Calculated properties

Within r2SCAN, BaIrGe3 (space group I4mm) is found to have an a of 4.563 Å and a c-axis lattice parameter of 10.23 Å.

TaVGe(100) surface (space group P4/nmm, #129) (8.9 Å film) was studied in PET-OMat-S (machine-learned potential), where its surface formation energy equals 2.38 J m-2.

Within r2SCAN+SOC, the point defect V_Cd (q = 0) (site 4 of 5) in Cd5Zn3Se8 (space group Cm, #8) (32-atom cell, from the pure elements) (remark: doubtful: it includes the strain energy of another functional's geometry) is found to have a ΔEf of 3.50 eV.

Within HSE06+D3(BJ), a neutral S vacancy (1-fold site) in AlPS4 (space group C2/m) (48-atom cell) is found to have a theoretical largest gap near EF of 2.651 eV and a theoretical energy separation between the highest filled and lowest empty states of 2.651 eV.

V3Mo (space group Cmcm, #63) was studied in PET-OMat-S (machine-learned potential), where its mean atomic volume equals 14.0 Å³/atom.

The point defect Mg_Zn in PtAu2Zn (space group P4mm, #99) (1 in 8) was studied in r2SCAN, where its a equals 2.888 Å, its c-axis lattice parameter equals 7.666 Å, its average distance from the impurity site to the 12 nearest atoms equals 2.769 Å and its change in average atomic volume equals 0.525 %.

Within PET-MAD-S 1.6 (machine-learned potential), Hf4C3N(110) surface (space group P4/mmm, #123) (9.2 Å film) is found to have a surface formation energy of 1.73 J m-2.

Within SevenNet-l3i5 (machine-learned potential), Cu2ZnSiTe4 (space group Fmm2) is found to have a mean atomic volume of 27.2 Å³/atom.

A neutral H vacancy in Fr2PdH6 (space group Fm-3m) (36-atom cell) was studied in HISS (remark: doubtful: differences from other cells or methods may come from unequal k-meshes, smearings or other settings), where its max. atomic spin moment ms equals 0.224 Bohr magnetons.

Within r2SCAN-L, a two-dimensional (2D) nanosheet of Ti2Sn3S4Se6 (space group Cm, #8) (2 layers) (remark: doubtful) is found to have an ionization potential (IP) of 5.97 eV.

Within r2SCAN, SrMgAu5 (space group I-4m2) is found to have an a of 7.223 Å and a c-axis lattice parameter of 5.414 Å.

Pt6AuCu5(001) surface (space group Immm, #71) (11.6 Å film) was studied in r2SCAN+SOC (remark: doubtful), where its mean density of states in a window of roughly ±0.2 eV centred on EF equals 0.883 states/eV per atom.

Within HSE06, YCo2Ge2(100) surface (space group I4/mmm, #139) (7.8 Å film) is found to have a theoretical bandgap of 0.00 eV.

La4PtNiPd2 (space group Pmm2, #25) was studied in optB88-vdW, where its mean density of states in a window of roughly ±0.4 eV centred on EF equals 0.789 states/eV per atom.

Within LDA, the point defect V_Ba (q = 0) in BaIrNiAs2 (space group I-4m2, #119) (25-atom cell) is found to have a mean density of states in a window of roughly ±0.4 eV centred on EF of 0.770 states/eV per atom.

Within vdW-DF2, Pt substituting for Pd (next to 6 Ag, 4 Pd and 2 Sn) in Pd3Ag2Sn (space group P2/m) (1 in 12) (remark: doubtful: it includes the strain energy of another functional's geometry) is found to have a substitution energy of 0.16 eV.